Computed values

Crystal, System, Method, Remark, ⁶⁹Ga quadrupolar coupling constant C_Q [MHz]
GaN, "defect pair of a native nitrogen interstitial and scandium at the gallium position (N_i–Sc_Ga), charge +2, spin 1/2, about Cs symmetry, nucleus: Ga with 4 N at 1.91 to 2.01 Å, 4.54 Å from the atom with the most spin, mean of 2 alike", r²SCAN on HSE06 geometries, "the sign means little, as η is near 1", 19.3